Calculated properties

Within MACE-MPA-0 (machine-learned potential), BCo3Ti in Pm-3m is found to have a polycrystalline longitudinal sound velocity of 6.705 km/s, a transverse acoustic velocity v_T in polycrystalline form of 3.660 km/s and a Debye temperature from elastic constants of 548.9 K.
In2Al4AsPSb4 in Cm was studied in PBEsol, where its polycrystalline longitudinal sound velocity equals 4.439 km/s, its transverse acoustic velocity v_T in polycrystalline form equals 2.423 km/s and its Debye temperature from elastic constants equals 264.2 K.
Within PET-OMat-S (machine-learned potential), half-Heusler FeSbTa is found to have a polycrystalline longitudinal sound velocity of 4.942 km/s, a transverse acoustic velocity v_T in polycrystalline form of 2.640 km/s and a Debye temperature from elastic constants of 337.6 K.
Co4Nb3V in I4/mmm was studied in PBEsol, where its polycrystalline longitudinal sound velocity equals 5.904 km/s, its transverse acoustic velocity v_T in polycrystalline form equals 2.664 km/s and its Debye temperature from elastic constants equals 380.0 K.